Calculated properties

* GaP in Pa-3, No. 205: GFN1-xTB (tight binding) Vickers hardness HV from an empirical formula 6.000 GPa, polycrystalline P-wave velocity 5.411 km s⁻¹, transverse elastic wave velocity in the polycrystal 3.157 km s⁻¹, Debye temperature ΘD from the average sound velocity 378.0 K; vs experiment: GaP (F-43m): longitudinal speed of sound = 6.3 km/s, transverse speed of sound = 3.75 km/s; GaP (zincblende, F-43m): Knoop hardness = 964 kgf/mm², Debye temperature = 460 K (0 K)
* In4As3P in P-43m: DFT-PBE (remark: doubtful) Vickers hardness HV from an empirical formula 3.011 GPa, polycrystalline P-wave velocity 3.885 km s⁻¹, transverse elastic wave velocity in the polycrystal 1.968 km s⁻¹, Debye temperature ΘD from the average sound velocity 214.2 K